{"formula": "Sb₂S₇", "sg": "P1̄", "xc": "PET-OMAD-S+D3(BJ) (machine-learned potential)", "shear modulus (Hill average) [GPa]": 10.58, "Young's modulus (Hill average) [GPa]": 27.18, "Poisson's ratio (Hill average)": 0.285}
{"formula": "MnGe₄S₅", "sg": "I4", "xc": "PBEsol", "remark": "not the ground state", "shear modulus (Hill average) [GPa]": 36.79, "Young's modulus (Hill average) [GPa]": 90.55, "elastic constant C11 [GPa]": 157.4, "elastic constant C12 [GPa]": 29.61, "elastic constant C13 [GPa]": 2.82, "elastic constant C33 [GPa]": 126.7}
{"formula": "WPt₄", "sg": "I4/m", "xc": "EAM (force field)", "shear modulus (Hill average) [GPa]": 37.44, "Young's modulus (Hill average) [GPa]": 106.3, "elastic constant C11 [GPa]": 266.3, "elastic constant C12 [GPa]": 199.4, "elastic constant C13 [GPa]": 206.6, "elastic constant C33 [GPa]": 244.1}
{"formula": "Zn₂Sb₂O₇", "sg": "C2/m", "xc": "PET-OMAD-S (machine-learned potential)", "shear modulus (Hill average) [GPa]": 23.97, "Young's modulus (Hill average) [GPa]": 64.85, "Poisson's ratio (Hill average)": 0.353, "longitudinal speed of sound in a polycrystal [km/s]": 4.538, "transverse speed of sound in a polycrystal [km/s]": 2.165, "elastic Debye temperature [K]": 298.3}
{"formula": "CrNi₈", "sg": "I4/mmm", "xc": "MEAM (force field)", "shear modulus (Hill average) [GPa]": 85.75, "Young's modulus (Hill average) [GPa]": 223.0, "elastic constant C11 [GPa]": 327.8, "elastic constant C12 [GPa]": 77.50, "elastic constant C13 [GPa]": 152.8, "elastic constant C33 [GPa]": 252.4}
{"formula": "Ca₂CdAuZn₄", "sg": "Pm", "xc": "PET-MAD-S 1.6 (machine-learned potential)", "shear modulus (Hill average) [GPa]": 24.26, "Young's modulus (Hill average) [GPa]": 63.94, "Poisson's ratio (Hill average)": 0.318, "longitudinal speed of sound in a polycrystal [km/s]": 3.670, "transverse speed of sound in a polycrystal [km/s]": 1.895, "elastic Debye temperature [K]": 232.7}
{"formula": "Sc₂AgMg", "sg": "Cmcm", "xc": "PET-OMat-S (machine-learned potential)", "shear modulus (Hill average) [GPa]": 23.29, "Young's modulus (Hill average) [GPa]": 61.84, "Poisson's ratio (Hill average)": 0.328, "longitudinal speed of sound in a polycrystal [km/s]": 4.600, "transverse speed of sound in a polycrystal [km/s]": 2.330, "elastic Debye temperature [K]": 279.7}
{"formula": "KTaSe₂", "sg": "P6₃/mmc", "xc": "MACE-MPA-0 (machine-learned potential)", "shear modulus (Hill average) [GPa]": 34.81, "Young's modulus (Hill average) [GPa]": 87.48, "elastic constant C11 [GPa]": 124.2, "elastic constant C12 [GPa]": 54.76, "elastic constant C13 [GPa]": 22.05, "elastic constant C33 [GPa]": 102.9}
{"formula": "In₇NP₆", "sg": "I4̄m2", "xc": "PET-MAD-S 1.6+D3(BJ) (machine-learned potential)", "shear modulus (Hill average) [GPa]": 33.45, "Young's modulus (Hill average) [GPa]": 87.29, "elastic constant C11 [GPa]": 128.4, "elastic constant C12 [GPa]": 35.00, "elastic constant C13 [GPa]": 60.73, "elastic constant C33 [GPa]": 101.4}
{"formula": "TiW₂AlC₂", "sg": "P6₃/mmc", "xc": "SevenNet-l3i5 (machine-learned potential)", "shear modulus (Hill average) [GPa]": 81.28, "Young's modulus (Hill average) [GPa]": 216.3, "elastic constant C11 [GPa]": 327.3, "elastic constant C12 [GPa]": 144.9, "elastic constant C13 [GPa]": 163.9, "elastic constant C33 [GPa]": 312.7}
{"formula": "Ta2Hf3CrN6", "sg": "C2/m", "xc": "PET-OMat-S (machine-learned potential)", "shear modulus (Hill average) [GPa]": 137.0, "Young's modulus (Hill average) [GPa]": 349.4, "Poisson's ratio (Hill average)": 0.275, "longitudinal speed of sound in a polycrystal [km/s]": 5.872, "transverse speed of sound in a polycrystal [km/s]": 3.269, "elastic Debye temperature [K]": 485.1}
{"formula": "CaGa₂Te₄", "sg": "Cccm", "xc": "PET-OMat-S (machine-learned potential)", "shear modulus (Hill average) [GPa]": 12.87, "Young's modulus (Hill average) [GPa]": 32.63, "Poisson's ratio (Hill average)": 0.267, "longitudinal speed of sound in a polycrystal [km/s]": 2.826, "transverse speed of sound in a polycrystal [km/s]": 1.593, "elastic Debye temperature [K]": 165.8}
{"formula": "CrV₃C₂N₂", "sg": "P6̄m2", "xc": "MACE-MPA-0 (machine-learned potential)", "shear modulus (Hill average) [GPa]": 115.7, "Young's modulus (Hill average) [GPa]": 305.4, "elastic constant C11 [GPa]": 416.7, "elastic constant C12 [GPa]": 184.0, "elastic constant C13 [GPa]": 195.3, "elastic constant C33 [GPa]": 600.3}
{"formula": "Y₂Pt₃PdSn₂", "sg": "P3m1", "case": "lattice fixed to that of Y₂Pt₃PdGa₂", "xc": "PET-OMAD-S (machine-learned potential)", "shear modulus (Hill average) [GPa]": 63.01, "Young's modulus (Hill average) [GPa]": 170.2, "elastic constant C11 [GPa]": 302.1, "elastic constant C12 [GPa]": 197.1, "elastic constant C13 [GPa]": 131.5, "elastic constant C33 [GPa]": 230.3}
{"formula": "Cd5Hg3S7Te", "sg": "Cm", "xc": "PET-OMat-S (machine-learned potential)", "shear modulus (Hill average) [GPa]": 15.99, "Young's modulus (Hill average) [GPa]": 43.23, "Poisson's ratio (Hill average)": 0.352, "longitudinal speed of sound in a polycrystal [km/s]": 3.506, "transverse speed of sound in a polycrystal [km/s]": 1.675, "elastic Debye temperature [K]": 185.6}
{"formula": "cubic perovskite BaSiO₃", "sg": "Pm3̄m", "xc": "rigid-ion Morse (force field)", "shear modulus (Hill average) [GPa]": 76.89, "Young's modulus (Hill average) [GPa]": 204.3, "elastic constant C11 [GPa]": 219.6, "elastic constant C12 [GPa]": 188.7, "elastic constant C44 [GPa]": 188.7, "Poisson's ratio (Hill average)": 0.329}
{"formula": "BaAuZn2Si", "sg": "I4mm", "xc": "MACE-MPA-0 (machine-learned potential)", "shear modulus (Hill average) [GPa]": 25.36, "Young's modulus (Hill average) [GPa]": 67.01, "elastic constant C11 [GPa]": 94.99, "elastic constant C12 [GPa]": 32.99, "elastic constant C13 [GPa]": 55.67, "elastic constant C33 [GPa]": 86.86}
{"formula": "MnNi", "sg": "Cmmm", "experimental value": "MnNi (L1_0, P4/mmm): Debye temperature 422 K (calorimetric, low-temperature specific heat)", "xc": "PET-OMat-S (machine-learned potential)", "shear modulus (Hill average) [GPa]": 81.31, "Young's modulus (Hill average) [GPa]": 210.2, "Poisson's ratio (Hill average)": 0.292, "longitudinal speed of sound in a polycrystal [km/s]": 5.796, "transverse speed of sound in a polycrystal [km/s]": 3.140, "elastic Debye temperature [K]": 463.0}
{"formula": "Sc₂Zn₅Ga", "sg": "Amm2", "xc": "MACE-MPA-0 (machine-learned potential)", "shear modulus (Hill average) [GPa]": 17.61, "Young's modulus (Hill average) [GPa]": 48.74, "Poisson's ratio (Hill average)": 0.384, "longitudinal speed of sound in a polycrystal [km/s]": 3.918, "transverse speed of sound in a polycrystal [km/s]": 1.700, "elastic Debye temperature [K]": 224.2}
{"formula": "CaMgCu₂Sb₂", "sg": "P3̄m1", "xc": "MACE-MPA-0 (machine-learned potential)", "shear modulus (Hill average) [GPa]": 21.01, "Young's modulus (Hill average) [GPa]": 55.85, "elastic constant C11 [GPa]": 113.8, "elastic constant C12 [GPa]": 53.17, "elastic constant C13 [GPa]": 30.37, "elastic constant C33 [GPa]": 64.20}
{"formula": "TaRu₂RhAl₂", "sg": "P4mm", "xc": "PET-OMat-S (machine-learned potential)", "shear modulus (Hill average) [GPa]": 95.38, "Young's modulus (Hill average) [GPa]": 247.3, "elastic constant C11 [GPa]": 306.0, "elastic constant C12 [GPa]": 153.6, "elastic constant C13 [GPa]": 137.6, "elastic constant C33 [GPa]": 353.0}
{"formula": "IrSbP", "sg": "P2₁/c", "xc": "SevenNet-0 (machine-learned potential)", "shear modulus (Hill average) [GPa]": 27.41, "Young's modulus (Hill average) [GPa]": 76.45, "Poisson's ratio (Hill average)": 0.395, "longitudinal speed of sound in a polycrystal [km/s]": 3.984, "transverse speed of sound in a polycrystal [km/s]": 1.661, "elastic Debye temperature [K]": 208.8}
{"formula": "Cd₂HgSe₃", "sg": "Imm2", "xc": "PBEsol", "shear modulus (Hill average) [GPa]": 15.03, "Young's modulus (Hill average) [GPa]": 41.10, "Poisson's ratio (Hill average)": 0.368, "longitudinal speed of sound in a polycrystal [km/s]": 3.343, "transverse speed of sound in a polycrystal [km/s]": 1.530, "elastic Debye temperature [K]": 167.9}
{"formula": "Co₇Ga", "sg": "I4/mmm", "xc": "MACE-MPA-0 (machine-learned potential)", "shear modulus (Hill average) [GPa]": 82.04, "Young's modulus (Hill average) [GPa]": 213.9, "elastic constant C11 [GPa]": 246.5, "elastic constant C12 [GPa]": 144.4, "elastic constant C13 [GPa]": 153.0, "elastic constant C33 [GPa]": 240.9}
{"formula": "Pb₃GeSe₄", "sg": "I4/mmm", "xc": "MACE-MPA-0 (machine-learned potential)", "shear modulus (Hill average) [GPa]": 22.93, "Young's modulus (Hill average) [GPa]": 59.21, "elastic constant C11 [GPa]": 109.2, "elastic constant C12 [GPa]": 16.38, "elastic constant C13 [GPa]": 16.34, "elastic constant C33 [GPa]": 108.8}
{"formula": "Cu₂ZnSnSeTe₃", "sg": "Ama2", "xc": "PET-OMat-S (machine-learned potential)", "shear modulus (Hill average) [GPa]": 20.66, "Young's modulus (Hill average) [GPa]": 54.13, "Poisson's ratio (Hill average)": 0.310, "longitudinal speed of sound in a polycrystal [km/s]": 3.620, "transverse speed of sound in a polycrystal [km/s]": 1.900, "elastic Debye temperature [K]": 208.3}
{"formula": "RbAlAsH", "sg": "P6₃mc", "case": "lattice fixed to that of RbAlPH", "xc": "PET-OMAD-S (machine-learned potential)", "shear modulus (Hill average) [GPa]": 25.53, "Young's modulus (Hill average) [GPa]": 64.91, "elastic constant C11 [GPa]": 91.18, "elastic constant C12 [GPa]": 47.23, "elastic constant C13 [GPa]": 22.84, "elastic constant C33 [GPa]": 69.29}
{"formula": "Cu3IrIn8", "sg": "Pm-3m", "xc": "PET-OMat-S (machine-learned potential)", "shear modulus (Hill average) [GPa]": 22.76, "Young's modulus (Hill average) [GPa]": 60.60, "elastic constant C11 [GPa]": 94.89, "elastic constant C12 [GPa]": 42.28, "elastic constant C44 [GPa]": 20.67, "Poisson's ratio (Hill average)": 0.331}
{"formula": "Au2AlGaO4", "sg": "R-3m", "xc": "PBEsol", "shear modulus (Hill average) [GPa]": 66.33, "Young's modulus (Hill average) [GPa]": 177.6, "elastic constant C11 [GPa]": 283.0, "elastic constant C12 [GPa]": 102.2, "elastic constant C13 [GPa]": 111.8}
{"formula": "VMoP₂", "sg": "P6₃/mmc", "case": "lattice fixed to that of MnMoP₂", "xc": "PET-OMat-S (machine-learned potential)", "shear modulus (Hill average) [GPa]": 108.9, "Young's modulus (Hill average) [GPa]": 278.2, "elastic constant C11 [GPa]": 260.8, "elastic constant C12 [GPa]": 122.0, "elastic constant C13 [GPa]": 212.5, "elastic constant C33 [GPa]": 436.4}
{"formula": "Ni₅Cu₂", "sg": "Immm", "xc": "PET-OMat-S (machine-learned potential)", "shear modulus (Hill average) [GPa]": 77.91, "Young's modulus (Hill average) [GPa]": 205.5, "Poisson's ratio (Hill average)": 0.319, "longitudinal speed of sound in a polycrystal [km/s]": 5.686, "transverse speed of sound in a polycrystal [km/s]": 2.932, "elastic Debye temperature [K]": 439.4}
{"formula": "BaSrPb", "sg": "P4/nmm", "case": "lattice fixed to that of BaCaPb", "xc": "r2SCAN", "shear modulus (Hill average) [GPa]": 15.00, "Young's modulus (Hill average) [GPa]": 38.96, "elastic constant C11 [GPa]": 54.71, "elastic constant C12 [GPa]": 12.58, "elastic constant C13 [GPa]": 24.95, "elastic constant C33 [GPa]": 58.40}